First-principles data

Q: What does HSE06 on r2SCAN geometries give for a lattice O atom given an initial recoil energy in Al2O3 (corundum, CN = 4 (Al), 190 atoms, 0 K, one run with E_PKA = 42.8 eV, directed ≈3° off a bond toward that neighbor, 3° off a PKA-to-ligand vector, 120° off [0001], impact parameter b = 0.1 Å to Al 1.9 Å ahead) (remark: not checked against measurements)?
A: The total formation energy of the relaxed residual defects is 5.82 eV.

Q: What does HISS give for S on N's site in β-Si3N4 (P63/m) (on the N site with 3 Si neighbours at a mean 1.74 Å, net spin 1 μB at charge -2 and 0 μB at charge -3, in a metastable form at charge -3) (remark: it has rearranged away from the named sites; one charge is never the lowest (negative U); this method missed its lab check)?
A: The (2−/3−) defect level above the top of the valence band is 5.19 eV and the (2−/3−) defect level below the bottom of the conduction band is 1.43 eV.

Q: What does r2SCAN meta-GGA give for substitutional S on Al sites at the θ-CuAl2 (101)[010] symmetric tilt boundary (1.08 solute atoms/nm²) (remark: not checked against measurements; a lower structure of the clean boundary exists)?
A: The minimum E_seg with respect to an equivalent bulk CuAl2 site (negative if bound) is -0.46 eV.

Q: What does DFT-LDA give for wurtzite GaN with 8.33% Y on the cation sublattice ((0001) film, -2% biaxial strain, one Ga44Y4N48 SQS, single-domain) (remark: not checked against measurements)?
A: The piezoelectric coefficient e33 is 0.81 C/m2, the piezoelectric coefficient e31 is -0.69 C/m2, the piezoelectric coefficient e15 is -0.46 C/m2 and the e31,f is -0.96 C/m2.

Task: estimate the HSE06 ΔSCF on r2SCAN geometries result for an In atom (with a share of the trapped electrons; neighbours O at 2.16, 2.21, 2.33, 2.34 and 2.46 Å; nearest metal In at 2.84 Å; 3.48 Å from the defect) at interstitial H (charge -1; as a hydroxyl; nearest metals Zn at 2.5 Å, Zn at 2.6 Å, Zn at 2.6 Å, In at 2.9 Å and In at 2.9 Å) in a-In–Ga–Zn–O with cation ratio In:Ga:Zn = 5:1:3 (remark: not checked against measurements; a learned potential made the glass; metals trap two of the electrons, and in HSE06 such forms are almost never as stable as charge +1; includes a lasting rearrangement of the glass; without the cell's charged background, about 0.2 eV higher per unit of positive charge).
Answer: In 3d core-level binding energy shift relative to the In average in the defect-free film -0.12 eV

Q: What does transition-state theory on r2SCAN+rVV10 give for the reaction MoO2Cl2 → MoOCl2* + O* at a full inhibitor layer of butanethiol (bound by BuSH → C4H9S* + ½ H2; 5.7 per nm²), less one molecule per cell, on clean ruthenium (0001) surface (surface cell area 1.57 nm², p = 10 Pa) (remark: not checked against measurements; from a constrained structure, not a true saddle; the adsorbed precursor is ionized, so this holds only at about one per cell; the inhibitors move aside, over an unknown barrier; the top may be a constrained point on the way into the layer; with estimated vibrations)?
A: The log10 of the attempt frequency for reaction from the adsorbed state in s⁻¹ at 400 °C is 12.2 and the log10 k_fwd (k_fwd in s⁻¹, adsorbed reactant) at 400 °C is 6.8.

Task: estimate the DD-PBE0 result for an intact O2 molecule in the interstitial space of amorphous In–Ga–Zn oxide (In/Ga/Zn = 1/4/1) (site next to a void, relaxing at q = 0 to triplet O2 with no O–metal bonds) (remark: a learned potential made the glass; not checked against measurements, and a related check on crystals missed; one site in one model).
Answer: effective electron correlation energy (U) -0.39 eV

Q: What does ωB97M-V/SMD//B3LYP-D4 with 12 explicit outer waters give for the aqueous half-reaction [WO(OH)3(H2O)2] + e⁻ ⇌ [W(OH)5(H2O)]⁻ (remark: the method's mean absolute error on like measurements is 0.19 V)?
A: The standard-state reduction potential referenced to SHE is -1.29 V.

Task: estimate the scalar-relativistic r2SCAN result for an isolated pair of neutral Ca and Au atoms (lowest electronic state found, spin-unrestricted).
Answer: ⟨S²⟩ value at R = 2.2 Å 0.75

Task: estimate the vdW-DF2 result for HfCp2Cl2 adsorbed on Co(0001), with a full layer of H in fcc hollows (molecularly adsorbed at 1.19 per nm²) (remark: not checked against measurements).
Answer: adsorption energy E_ads (negative = exothermic) -0.64 eV

Task: estimate the DD-PBE0 on r2SCAN+rVV10 geometries result for anatase TiO2 ((001) film at -1% biaxial strain, space group I41/amd) (remark: not checked against measurements).
Answer: calculated electronic band gap 3.6 eV

Q: What does RPBE on rescaled r2SCAN geometries give for a free-standing 0.46 nm diameter [100] nanowire of RhSi (P213) (6 atoms per repeat, as Rh3Si3) (remark: this method missed its lab check on elements' work functions; partly reconstructed from the ideal cut)?
A: The Φ is 4.36 eV.

Q: What does r2SCAN meta-GGA give for an O atom (bonded to 2 In and 1 Zn; 3.75 Å from the defect) at interstitial H (charge -1; as a hydroxyl; nearest metals Ga at 2.5 Å, In at 2.5 Å, Ga at 2.6 Å, Ga at 3.0 Å and Ga at 3.0 Å) in a-In–Ga–Zn–O with cation ratio In:Ga:Zn = 2:3:1 (remark: not checked against measurements; a learned potential made the glass; it may ionize in a larger cell; metals trap two of the electrons, and in HSE06 such forms are almost never as stable as charge +1; without the cell's charged background, about 0.2 eV higher per unit of positive charge; with the core hole its sign may differ)?
A: The initial-state oxygen 1s core-electron binding energy minus its mean value in the film without defects is -0.69 eV and the O 1s BE shift (initial state only, same atom, defective minus pristine) is -0.02 eV.

Q: What does r2SCAN-D4//ωB97X-D3(BJ) give for the dissociative attachment of a free electron to AsH2Br (gas phase, products AsHBr⁻ and H) (remark: not checked against measurements)?
A: The thermodynamic threshold energy at 0 K is 1.35 eV.

Q: What does r2SCAN-D4//ωB97X-D3(BJ) give for loss of neutral SiCl3 on electron ionization of gaseous SiCl3(O2CH) to leave a rearranged O2CH⁺ cation and 2 free electrons (remark: not checked against measurements)?
A: The thermodynamic threshold energy at 0 K is 12.36 eV.

Q: What does DFT-LDA give for tetragonal P42/nmc Hf0.5Zr0.5O2 co-doped with Gd on 3.12% of cation sites and F on 1.56% of anion sites (zero external stress, random alloy modelled by one Zr16Hf15GdO63F SQS) (remark: the same calculation in r2SCAN+rVV10 missed its lab check)?
A: The energy above the polar orthorhombic phase (Pca2_1) is 37.0 meV per formula unit.